Computed values

MACE-MPA-0 (machine-learned potential) run on CaGa3Si (I4mm) (remark: doubtful: the cell and its end members may not have kept one structure) finished: energy relative to the composition-weighted average of CaGa4 and CaSi4 in their C2/m forms = 22.46 meV atom⁻¹